DFT results

compound; symmetry; method; result
K3MoO3F3; R3; r2SCAN; "lowest zone-centre optic mode frequency (negative when imaginary) 76.86 1/cm; average high-frequency dielectric constant 2.391; orientationally averaged refractive index in the long-wavelength limit 1.546; birefringence (n_e − n_o) -0.070"
ordered Sn0.125Si0.875; Cm; r2SCAN; calculated minimum direct energy gap 0.727 eV